HSE06 predicts that the (102) surface plane of ZnNi(CN)4 [P4_2/mcm] (outermost layer N (out of CN), subsurface C (out of CN) and CN, from the bulk band edges) has an electron affinity of 2.8 eV.